{"compound": "BiAl2P", "space_group": "I-42d", "method": "r2SCAN+rVV10", "κph,a (300 K, r2SCAN BTE) [W/m·K]": 24.11, "lattice thermal cond. κ_latt ∥ b (T = 300 K, r2SCAN, Boltzmann eq.) [W/m·K]": 24.11, "κph ∥ c (300 K, BTE, r2SCAN) [W/m·K]": 20.39, "phonon mean-free-path at a normalised accumulated thermal conductivity of 0.5 at room temperature (Peierls–Boltzmann equation, r²SCAN) [nm]": 754.1, "isotropic average of the lattice thermal conductivity tensor at room temperature without isotopic disorder (phonon Boltzmann equation, r2SCAN meta-GGA) [W/m·K]": 22.87, "relative weight of four-phonon processes in the scattering of heat-conducting phonons at room temperature from r2SCAN with van der Waals interactions [%]": 9.5}
{"compound": "CuInAl4S8", "space_group": "R3m", "method": "r²SCAN", "modulus of elasticity in shear [GPa]": 44, "E [GPa]": 115}
{"compound": "AgGaS2 (AGS)", "space_group": "I-42d", "system": "temperature: 300, grain: 20", "measured": "thermal conductivity = 1.4 W/(m K) (chalcopyrite)", "method": "Boltzmann equation in PET-MAD, on a structure that the potential relaxed and DFT didn't", "MLIP-BTE ⟨κ_lat⟩ at room temperature [W/m·K]": 0.97, "phonon thermal conductivity in the direction of highest conductivity at room temperature from Boltzmann transport calculations with an ML potential [W/m·K]": 1.02, "lowest directional lattice thermal conductivity at room temperature from the Boltzmann transport equation with a machine-learning interatomic potential [W/m·K]": 0.88, "κph anisotropy ratio (max/min, 300 K, MLFF + BTE)": 1.15, "MLIP-BTE average κ_lat at room temperature with no isotope scattering [W/m·K]": 0.98, "average fractional linewidth Γ/ω at room temperature from the phonon BTE with an ML potential [%]": 4.04}
{"compound": "AlCuGeS4", "space_group": "I-4", "method": "HSE06", "calculated bandgap [eV]": 2.97}
{"compound": "Ti3Na2Cl8", "space_group": "R-3m", "method": "r2SCAN+U", "formation energy [eV atom⁻¹]": -1.94}
{"compound": "TaSc3N4", "space_group": "P63/mmc", "system": "spin-orbit: if heavy", "method": "the bands' velocities (r2SCAN, with PBEsol's spin-orbit correction)", "ħω_p (r2SCAN, incl. any SOC correction) [eV]": 1.81}
{"compound": "MnErSi", "space_group": "Pnma", "method": "r²SCAN", "modulus of elasticity in shear [GPa]": 61, "E [GPa]": 148}
{"compound": "Sn2Ga2Ca3SiO12", "space_group": "I41/acd", "method": "HSE06", "mean atomic volume [Å^3/atom]": 12.2}
{"compound": "Pd8Co3", "space_group": "C2/m", "system": "(113) slab", "method": "r²SCAN", "specific surface energy [J m⁻²]": 1.57}
{"compound": "SnCoNb half-Heusler", "method": "r²SCAN", "K0 [GPa]": 169}
{"compound": "Ba3Ti3O12B2", "space_group": "P-62m", "method": "r²SCAN", "net spin moment [μ_B/atom]": 0.00}
{"compound": "Mg2MnP2O8", "space_group": "P21/c", "system": "(011) slab", "method": "r2SCAN+U", "specific surface energy [J m⁻²]": 0.73}